compound & symmetry & case & method & remark & relaxed ΔW$_{sep}$ per V atom (bulk-to-surface E$_{seg}$, negative if embrittling) [eV] & relative change in relaxed work of separation with respect to the pure crystal [%] \\
\hline
Mo & Im$\bar{3}$m & (100) cleavage through a layer of substitutional V on Mo sites, 2.52 V atoms/nm² (1 per 4 primitive surface cells), charge-neutral supercell, cleaved between atomic layers 1.58 Å apart & r²SCAN & this method missed its lab check; r2SCAN probably overstates the clean faces' magnetism & 0.01 & 0.1 \\